1. zinc-blende AlP, Ti_Al, 1E20 defects/cc, defect charge +1, free-carrier scattering off: HSE06 (partly with r2SCAN force constants) + T-matrix and Boltzmann transport (remark: the same calculation in r2SCAN missed its lab check on dopants that give free carriers; the defect's scattering is probably a little low) mean phonon-defect scattering rate from the force-constant change alone (1 THz) 0.15 ns⁻¹, mean phonon-defect scattering rate from the force-constant change alone (1.5 THz) 0.83 ns⁻¹, mean phonon-defect scattering rate from the force-constant change alone (2 THz) 2.9 ns⁻¹, mean phonon-defect scattering rate from the force-constant change alone (3 THz) 19 ns⁻¹, mean phonon-defect scattering rate from the force-constant change alone (4 THz) 55 ns⁻¹, mean phonon-defect scattering rate from the force-constant change alone (6 THz) 48 ns⁻¹
2. beta-Ga2O3, Sn_Ga, Ga_oct site, charge state +1, n_def = 1 × 10²⁰ cm⁻³, scattering by free carriers not included: PBEsol (partly with r2SCAN force constants) + T-matrix and Boltzmann transport (remark: the same calculation in r2SCAN missed its lab check on dopants that give free carriers; the defect's scattering is probably a little low) mean phonon-defect scattering rate from the force-constant change alone (1.5 THz) 0.30 ns⁻¹, mean phonon-defect scattering rate from the force-constant change alone (2 THz) 1.6 ns⁻¹, mean phonon-defect scattering rate from the force-constant change alone (3 THz) 5.7 ns⁻¹, mean phonon-defect scattering rate from the force-constant change alone (4 THz) 17 ns⁻¹, mean phonon-defect scattering rate from the force-constant change alone (6 THz) 25 ns⁻¹
3. AlN, As_Al, 1E20 defects/cm3 of charge -2, As relaxes away from the ideal site, phonon scattering by carriers not included: PBEsol (partly with r2SCAN force constants) + T-matrix and Boltzmann transport (remark: the same calculation in r2SCAN missed its lab check on dopants that give free carriers; the defect's scattering is probably a little low; from a small supercell, whose images affect the defect strongly) mean phonon-defect scattering rate from the force-constant change alone (2 THz) 4.2 ns⁻¹, mean phonon-defect scattering rate from the force-constant change alone (3 THz) 75 ns⁻¹, mean phonon-defect scattering rate from the force-constant change alone (4 THz) 140 ns⁻¹, mean phonon-defect scattering rate from the force-constant change alone (6 THz) 190 ns⁻¹, mean phonon-defect scattering rate from the force-constant change alone (8 THz) 190 ns⁻¹, mean phonon-defect scattering rate from the force-constant change alone (12 THz) 150 ns⁻¹
4. beta-Si3N4, Fe_Si, 1 × 10^20 defects per cm^3, each with charge -1 and 5 unpaired electrons, no phonon scattering by free carriers: PBEsol (partly with r2SCAN force constants) + T-matrix and Boltzmann transport (remark: the same calculation in r2SCAN missed its lab check on dopants that give free carriers; the defect's scattering is probably a little low; leaves out scattering by the defect's spin or reorientation; this method makes the pure crystal's conductivity far too high) mean phonon-defect scattering rate from the force-constant change alone (2 THz) 0.58 ns⁻¹, mean phonon-defect scattering rate from the force-constant change alone (3 THz) 5.3 ns⁻¹, mean phonon-defect scattering rate from the force-constant change alone (4 THz) 9.3 ns⁻¹, mean phonon-defect scattering rate from the force-constant change alone (6 THz) 86 ns⁻¹, mean phonon-defect scattering rate from the force-constant change alone (8 THz) 120 ns⁻¹, mean phonon-defect scattering rate from the force-constant change alone (12 THz) 87 ns⁻¹
5. Si, Sc_Si, 1E20 defects/cm3 of charge +1, Sc relaxes away from the ideal site, phonon scattering by carriers not included: r2SCAN + T-matrix and Boltzmann transport (remark: this method missed its lab check on dopants that give free carriers; rough, as its electronic state depends on the k-points; rough, as an atom is too loosely held to be harmonic; sensitive to a small gap between the defect's levels) mean phonon-defect scattering rate from the force-constant change alone (1 THz) 0.68 ns⁻¹, mean phonon-defect scattering rate from the force-constant change alone (1.5 THz) 6.2 ns⁻¹, mean phonon-defect scattering rate from the force-constant change alone (2 THz) 130 ns⁻¹, mean phonon-defect scattering rate from the force-constant change alone (3 THz) 130 ns⁻¹, mean phonon-defect scattering rate from the force-constant change alone (4 THz) 180 ns⁻¹, mean phonon-defect scattering rate from the force-constant change alone (6 THz) 150 ns⁻¹
6. cubic C [Fd-3m, cubic], S_C, 1E20 defects/cc, defect charge +2, free-carrier scattering off: PBEsol (partly with r2SCAN force constants) + T-matrix and Boltzmann transport (remark: the same calculation in r2SCAN missed its lab check on dopants that give free carriers; from a small supercell, whose images affect the defect strongly) mean phonon-defect scattering rate from the force-constant change alone (4 THz) 0.030 ns⁻¹, mean phonon-defect scattering rate from the force-constant change alone (6 THz) 0.17 ns⁻¹, mean phonon-defect scattering rate from the force-constant change alone (8 THz) 0.58 ns⁻¹, mean phonon-defect scattering rate from the force-constant change alone (12 THz) 3.5 ns⁻¹, mean phonon-defect scattering rate from the force-constant change alone (16 THz) 23 ns⁻¹, mean phonon-defect scattering rate from the force-constant change alone (24 THz) 35 ns⁻¹
7. 4H-SiC, Au_Si, polytype 4H, Si h-site, defect charge -1, spin 2S = 2, no carrier-phonon scattering, N_def = 1×10²⁰ cm⁻³: PBEsol (partly with r2SCAN force constants) + T-matrix and Boltzmann transport (remark: the same calculation in r2SCAN missed its lab check on dopants that give free carriers; the defect's scattering is probably a little low; leaves out scattering by the defect's spin or reorientation; from a small supercell, whose images affect the defect strongly; rough, as its distortion may be an artifact of one k-point; the force constants are rough; sensitive to a small gap between the defect's levels) mean phonon-defect scattering rate from the force-constant change alone (2 THz) 1.5 ns⁻¹, mean phonon-defect scattering rate from the force-constant change alone (3 THz) 10 ns⁻¹, mean phonon-defect scattering rate from the force-constant change alone (4 THz) 58 ns⁻¹, mean phonon-defect scattering rate from the force-constant change alone (6 THz) 230 ns⁻¹, mean phonon-defect scattering rate from the force-constant change alone (8 THz) 170 ns⁻¹, mean phonon-defect scattering rate from the force-constant change alone (12 THz) 110 ns⁻¹
8. zinc-blende BP [F-43m], As on B's site, charge +2, no free-carrier scattering, 1e20 defects/cm³: PBEsol (partly with r2SCAN force constants) + T-matrix and Boltzmann transport (remark: the same calculation in r2SCAN missed its lab check on dopants that give free carriers; from a small supercell, whose images affect the defect strongly) mean phonon-defect scattering rate from the force-constant change alone (1.5 THz) 0.013 ns⁻¹, mean phonon-defect scattering rate from the force-constant change alone (2 THz) 0.045 ns⁻¹, mean phonon-defect scattering rate from the force-constant change alone (3 THz) 0.27 ns⁻¹, mean phonon-defect scattering rate from the force-constant change alone (4 THz) 1.1 ns⁻¹, mean phonon-defect scattering rate from the force-constant change alone (6 THz) 19 ns⁻¹, mean phonon-defect scattering rate from the force-constant change alone (8 THz) 72 ns⁻¹